Simulation summary

With r2SCAN, we obtain for Fe6Ni5Rh [#65] a number of electrons in occupied 3d states per Fe atom of 6.7, an occupied Fe 3d band center relative to the Fermi level of -3.03 eV, a number of electrons in occupied 3d states per Ni atom of 8.8, an occupied Ni 3d band center relative to the Fermi level of -2.29 eV, a number of electrons in occupied 4d states per Rh atom of 8.5 and an occupied Rh 4d band center relative to the Fermi level of -2.93 eV.

Calculations on SnTe3O8 [Ia-3] with r2SCAN yield an energy offset between the first and second valence bands of 0.00 eV.

With r2SCAN, we obtain for LiPbRu2O8 [#12] a first-neighbor distance r(Ru–O) of 1.71 Å, a first-neighbor distance r(Li–O) of 2.02 Å and a first-neighbor distance r(Pb–O) of 2.49 Å.

Calculations on Ba3TiO5 [I4/mcm] with r2SCAN yield a bulk modulus B0 of 75 GPa.

With r2SCAN, we obtain for Sr2Ru2Ge2C [#12] a L* of 71, a color coordinate a* of 1, a colour coordinate b* of -1 and a chroma C* of 1.

With r2SCAN+rVV10, we obtain for La4SiPS2 [#10] a reflectance dip wavelength of 600 nm and a minimum reflectance of the dip of 26 %.

With r2SCAN, we obtain for Sr2Pt [#189] an imaginary part of the dielectric constant due to interband transitions at 0.5 eV of 51, an imaginary part of the dielectric constant due to interband transitions at 0.75 eV of 38, an imaginary part of the dielectric constant due to interband transitions at 1 eV of 34, an imaginary part of the dielectric constant due to interband transitions at 1.25 eV of 32, an imaginary part of the dielectric constant due to interband transitions at 1.5 eV of 19 and an imaginary part of the dielectric constant due to interband transitions at 2 eV of 10.

With r2SCAN, we obtain for Sc3MnGa3Si2 [#189] a volume per atom of 16.8 A^3/atom.